First-principles data

compound, case, functional, remark, initial-state O 1s core-level shift (CLS) from the mean O binding energy in the defect-free film [eV], "initial-state contribution to the O 1s binding energy shift, referenced to the same atom with no defect present [eV]"
amorphous InGaZnO4 of low density (5.24 g/cm³), "O atom (neighbours Ga at 1.90 Å (which has 4 O), Ga at 1.93 Å (5 O), In at 2.06 Å (4 O); 2.32 Å from the defect) at an O vacancy (charge +2; the missing O was bonded to 1 In, 1 Ga and 1 Zn; nearest metals Ga at 2.1 Å, In at 2.4 Å, Zn at 2.4 Å, Zn at 2.8 Å and In at 3.2 Å)", DFT-r2SCAN, "not checked against measurements; a learned potential made the glass; without the cell's charged background, about 0.2 eV higher per unit of positive charge; with the core hole its sign may differ", 0.51, 0.96